MS2 predicts that the scandium hafnium oxide Sc₂HfO (P6₃/mmc) (remark: doubtful: it includes the strain energy of another functional's geometry) has a formation enthalpy of -1.5 eV per atom.
hybrid DFT (HSE06) gives TiFeSb (P63mc) (remark: doubtful: it includes the strain energy of another functional's geometry) a formation enthalpy of -0.2 eV per atom.
BEEF-vdW predicts that Ca3Cd2AsP3 (Cm) has a formation enthalpy of -0.8 eV per atom.
DFT (r2SCAN) predicts that Pt4CoRhCu8 (P2/m) (remark: doubtful: it includes the strain energy of another functional's geometry) has a formation enthalpy of -0.1 eV per atom.
DFT-PBEsol gives Cu₂AlBSe₄ (Ama2) a formation enthalpy of -0.3 eV per atom.
SevenNet-0 (machine-learned potential) gives the barium lead scandium oxide BaPbSc₄O₈ (F4̄3m) a formation enthalpy of -3.0 eV per atom.
r2SCAN+D3(BJ)-ATM gives C₆H₁₄N₄O₄Te₂ (P1̄) a formation enthalpy of -0.4 eV per atom.
rVV10 gives C₁₄H₁₀Ga₂Cl₄O₄ (P1̄) a formation enthalpy of -0.5 eV per atom.
SevenNet-l3i5 (machine-learned potential) predicts that ScInPbBr6 (P312) has a formation enthalpy of -1.3 eV per atom.
DFT-PBEsol predicts that the zinc tin selenide ZnSn₄Se₅ (R3̄m) has a formation enthalpy of -0.4 eV per atom.
PET-MAD-S 1.6 (machine-learned potential) gives the calcium indium fluoride CaInF₆ (Fm3̄m) a formation enthalpy of -2.9 eV per atom.
PET-OMat-S (machine-learned potential) gives the lanthanum nickel nitride La₃Ni₂N₆ (I4/mmm) a formation enthalpy of -0.6 eV per atom.
PET-MAD-S 1.6 (machine-learned potential) predicts that GePbC (I4₁md) has a formation enthalpy of 0.9 eV per atom.
hybrid DFT (HSE06) gives SrZnSi₂O₆ (R3̄) a formation enthalpy of -2.6 eV per atom.
DFT-PBEsol predicts that the magnesium scandium germanide MgSc₂Ge₂ (P4/mbm) has a formation enthalpy of -0.8 eV per atom.
DFT-PBEsol predicts that Ga₄AlP₂As₃ (Imm2) has a formation enthalpy of -0.4 eV per atom.